CsSrBr3 [P1] (at 1 GPa) was studied in HSE06@PBE, where its calculated minimum direct band gap equals 5.593 eV. SnOS [P2_13] (under uniaxial strain of +1% in the [110] direction) was studied in B3LYP, where its calculated minimum direct band gap equals 1.170 eV. Zn2SnGeO6 [R3] (+1.2% biaxial strain in the (0001) plane) was studied in optB88-vdW, where its calculated minimum direct band gap equals 1.410 eV. An atomically thin sheet of stannous oxide (SnO) was studied in GGA-PBEsol, where its calculated minimum direct band gap equals 2.774 eV.